Simulation summary

HSE06 hybrid DFT gives Fe4CoGa [P4/mmm] (remark: doubtful: it includes the strain energy of another functional's geometry) an enthalpy of formation of -0.13 eV/atom.
r2SCAN meta-GGA predicts that HfMoGe [Pnma] has an enthalpy of formation of -0.59 eV/atom.
r2SCAN meta-GGA gives Ga2AlNAs2 [P3m1] an enthalpy of formation of -0.29 eV/atom.
r2SCAN meta-GGA gives Ca3RhIn3Ge2 [P-62m] an enthalpy of formation of -0.66 eV/atom.
DFT-LDA gives Al2Se5 [C2/m] (remark: doubtful: it includes the strain energy of another functional's geometry) an enthalpy of formation of -0.56 eV/atom.
r2SCAN meta-GGA predicts that Zr4FeAg [P4/mcc] has an enthalpy of formation of -0.01 eV/atom.
TM predicts that CaMg3Mo4O16 [C2] (remark: doubtful: it includes the strain energy of another functional's geometry) has an enthalpy of formation of -2.38 eV/atom.
r2SCAN+rVV10 predicts that a sheet of Na2TcI6 [R-3] (1 layer) has an enthalpy of formation of -0.80 eV/atom.
DFT-LDA predicts that Nb2Co3Sn [P63/mmc] (remark: doubtful: it includes the strain energy of another functional's geometry) has an enthalpy of formation of -0.14 eV/atom.
r2SCAN meta-GGA predicts that Hf6VZn5 [Cmmm] (remark: doubtful) has an enthalpy of formation of -0.20 eV/atom.
HSE06 hybrid DFT predicts that CaLaS2 [P4/mmm] (remark: doubtful: it includes the strain energy of another functional's geometry) has an enthalpy of formation of -2.29 eV/atom.
optPBE-vdW predicts that Sr2Ga2Ge [C2/m] (remark: doubtful: it includes the strain energy of another functional's geometry) has an enthalpy of formation of -0.54 eV/atom.
DFT (PBEsol) gives KNa2AsO4 [I-42m] an enthalpy of formation of -1.75 eV/atom.
DFT (PBEsol) gives CsRb3Ge2Cl6Br2 [Amm2] an enthalpy of formation of -1.51 eV/atom.
PBEsol+D3 predicts that Li4SnPbI8 [P-1] (remark: doubtful: it includes the strain energy of another functional's geometry) has an enthalpy of formation of -1.43 eV/atom.
r2SCAN meta-GGA gives PbCl2F [I4/mmm] an enthalpy of formation of -1.38 eV/atom.
r2SCAN meta-GGA gives TaTi3V4Si4 [I4mm] an enthalpy of formation of -0.71 eV/atom.
DFT (PBEsol) gives BaPdCuSi [R3m] an enthalpy of formation of -0.48 eV/atom.
DFT (PBEsol) gives SrMgIrO6 [P312] an enthalpy of formation of -1.56 eV/atom.
PET-OMAD-S (machine-learned potential) gives As3Se4 [R-3m] (remark: doubtful: it includes the strain energy of another functional's geometry) an enthalpy of formation of -0.06 eV/atom.
AM05+SOC predicts that RhGeTe [Pbca] (remark: doubtful: it includes the strain energy of another functional's geometry) has an enthalpy of formation of -0.51 eV/atom.
DFT-LDA predicts that CoCu2Al8 [C2/m] (remark: doubtful: it includes the strain energy of another functional's geometry) has an enthalpy of formation of -0.19 eV/atom.
vdW-DF2 gives Hf5NbRh4 [P4/mmm] (remark: doubtful: it includes the strain energy of another functional's geometry) an enthalpy of formation of -0.65 eV/atom.
DFT (PBEsol) gives MgAl2SnAs4 [I-42m] an enthalpy of formation of -0.34 eV/atom.